{"compound": "gas-phase insertion of Ir(acac) into H2O to form IrH(acac)(OH)", "system": "acac: acetylacetonate", "method": "PBE0-D3(BJ)//ωB97X-D3(BJ)", "remark": "the same calculation in ωB97M-V missed its lab check on transition metals' reaction enthalpies", "reaction enthalpy ΔHr (298 K) [kJ mol⁻¹]": -174.0}